First-principles data

According to DFT (r2SCAN), RhGe on ZnTe(001) has an interface energy per unit area of 1.21 J m⁻².
According to r2SCAN+rVV10, tetragonal TiAl3(101)/orthorhombic CaSO4(001) has a d_min (film–substrate) of 1.94 Å and an interfacial dipole of 1.22 eV.
At the DFT (r2SCAN) level, the NbCrN–Ge(111) interface shows an interface energy per unit area of 0.17 J m⁻².
At the r2SCAN+rVV10 with HSE06 band edges level, CuAu(101) in contact with baddeleyite-structured HfO2(−111) shows a φBn of 2.20 eV.
At the r2SCAN+rVV10 with HSE06 band edges level, a tetragonal La2O2Te(103)/monoclinic SrBi2O4(100) stack shows a VBM of La2O2Te relative to SrBi2O4 of 1.75 eV and a CBM of La2O2Te relative to SrBi2O4 of 0.83 eV.
At the r2SCAN with HSE06 band edges level, the AuSb2–InAlAs2(001) interface (remark: this method failed its lab check) shows a φBn of 0.79 eV and a φBp of 0.57 eV.
According to r2SCAN+rVV10, R-3m Sr3V2O8(0001) on C2/c Ta2O5(100) has a work of separation of 1.04 J m⁻², a d_min (film–substrate) of 1.97 Å and an interfacial dipole of -3.05 eV.
At the r2SCAN+rVV10 level, orthorhombic NiGe(001)/TaN(10-10) [P-6m2] shows a work of separation of 1.87 J m⁻², a d_min (film–substrate) of 1.94 Å and a ΔΦ (NiGe relative to TaN) of -0.88 eV.
At the r2SCAN+rVV10 level, β-Mo2N(001)/cubic ScAl3(100) shows a work of separation of 3.47 J m⁻², a d_min (film–substrate) of 2.20 Å and a ΔΦ (Mo2N relative to ScAl3) of 0.08 eV.
According to r2SCAN+rVV10, cubic Ca3SnO(110)/tetragonal HgCdTe2(100) [zincblende (110)] has a work of separation of 1.54 J m⁻², a d_min (film–substrate) of 2.72 Å and an interfacial dipole of -2.13 eV.
At the r2SCAN+rVV10 with HSE06 band edges level, a bilayer with HfS2 on top of ZrS2 shows a CBM of HfS2 relative to ZrS2 of 0.135 eV.
At the r2SCAN with HSE06's opening level, amorphous SiO2/largely crystalline HfO2 with an oxide layer of 50% Ac and 50% P (remark: a learned potential made the glass) shows a calculated slab bandgap of 4.750 eV.